CuGeI$_{3}$ [No. 156] | r²SCAN+D4 | mean atomic volume 32.5 Å³/atom
EuCuSn2 [Cmcm] | r2SCAN | heat of formation -0.49 eV atom⁻¹
Ca$_{7}$Ni$_{8}$Zn$_{6}$Ge$_{8}$ [No. 225] | r2SCAN | magnetic moment per atom 0.00 μ_B/atom
Li2Ni3CuB3 [C222, #21] | r2SCAN | density 5.44 g/cm^3 | energy relative to the most stable decomposition products 27 meV/atom | crystal binding energy relative to isolated atoms 4.68 eV atom⁻¹ | density of states at the Fermi level 0.19 per eV per atom
Na2FeCuAs2 [Ibam] | r2SCAN | heat of formation -0.42 eV atom⁻¹
GeO$_{2}$ [No. 162] | rev-vdW-DF2 | heat of formation -1.61 eV atom⁻¹; vs experimental value: GeO2 (phase not stated): formation enthalpy -138.7 kcal/mol (crystalline)
Pt$_{4}$AlSi [No. 123] | PBEsol | mean atomic volume 15.5 Å³/atom
GdRu$_{2}$Ge$_{2}$ [No. 139] | r2SCAN | shear modulus μ 67 GPa | Young's modulus of elasticity 174 GPa
LiLa$_{2}$HO$_{3}$ [No. 71] | r2SCAN | density 6.38 g/cm^3 | energy relative to the most stable decomposition products -17 meV/atom | crystal binding energy relative to isolated atoms 5.69 eV atom⁻¹; vs experimental value: density 6.4 g/cm³ (orthorhombic, approximate value)
Sr2SnO4 [P42/ncm] | DD-r²SCANH with spin-orbit coupling | DD-r2SCANH minimum direct gap minus fundamental gap 0.00 eV
CrGe2O6 [Pmn21] | r²SCAN+U (remark: the magnetic order is undecided) | magnetic moment per atom 0.22 μ_B/atom
Cs$_{2}$MnPdF$_{6}$ [No. 225] | r2SCAN | density 5.52 g/cm^3 | energy relative to the most stable decomposition products 140 meV/atom | crystal binding energy relative to isolated atoms 3.98 eV atom⁻¹
CdFe$_{2}$F$_{6}$ [No. 15] | r2SCAN | heat of formation -2.34 eV atom⁻¹
TiV$_{2}$MoC$_{4}$ [No. 156] | r2SCAN | density 6.42 g/cm^3 | energy relative to the most stable decomposition products 59 meV/atom | crystal binding energy relative to isolated atoms 6.79 eV atom⁻¹ | density of states at the Fermi level 0.37 per eV per atom
RbSbS$_{2}$ [No. 15] | PBE | calculated bandgap energy 1.81 eV
KTl$_{2}$BiF$_{6}$ [No. 225] | HSE06 | calculated minimum direct energy gap 4.61 eV
MnFe$_{2}$O$_{4}$ [No. 2] | r²SCAN+U | density 5.03 g/cm^3 | energy relative to the most stable decomposition products 49 meV/atom; vs experimental value: MnFe2O4 (spinel, Fd-3m): density 4.969 g/cm³ (X-ray)
MnVO(PO$_{4}$) [No. 2] | r²SCAN+U | density 3.93 g/cm^3
GaAlO$_{3}$ [No. 148] | diffusion Monte Carlo on cohesion (with LDA's fixed nodes) | DMC atomization energy per atom 5.84 eV atom⁻¹
Sc$_{3}$Si [No. 221] | PBE | magnetic moment per atom 0.34 μ_B/atom
MoMnP [P-62m] | r2SCAN | mean atomic volume 12.8 Å³/atom
Sc$_{2}$ICl$_{2}$ [No. 12] | r²SCAN+rVV10 | mean atomic volume 25.1 Å³/atom
TmMn$_{4}$Ge$_{2}$ [No. 136] | r2SCAN (remark: 4f moments left out) | highest magnetic moment on any atom 3.57 μ_B | magnetic polarization J 0.00 T | Fermi-level spin polarization magnitude 0.0 % | energetic preference for ferromagnetism over the lowest-lying alternative ordering -218.3 meV per magnetic atom
B2 SmRh | PBE (remark: 4f moments left out) | magnetic moment per atom 0.00 μ_B/atom